Calculated properties

r2SCAN meta-GGA predicts that Zr6RuSi2 [P-62m] has a unscreened plasma energy of free electrons of 3.17 eV, a least unscreened plasma energy over polarisations of 2.59 eV, a lowest plasmon of 17.30 eV, a plasmonic quality −ε1/ε2 at 633 nm of 0.07, a sunlight absorbed by an opaque piece of 40 % and a daylight through a 10 nm film of 23 %.